Ga5P4Sb (space group I-4m2) was studied in DFT (r2SCAN) (remark: without LO-TO splitting), where its ω_max(Γ) equals 374 cm^-1. Within HISS, CoIrRuNb (space group Pmmm) (at p = 1.5 GPa) (remark: without LO-TO splitting) is found to have an ω_max(Γ) of 247 cm^-1. Within hybrid DFT (HSE06), LuCuO2 (space group R-3m) (+2% biaxial strain in the (10-10) plane) (remark: without LO-TO splitting) is found to have an ω_max(Γ) of 651 cm^-1. Within DFT-PBEsol, CoCu2Ba2O2S2 (space group I4/mmm) (at p = 3 GPa) (remark: without LO-TO splitting) is found to have an ω_max(Γ) of 529 cm^-1.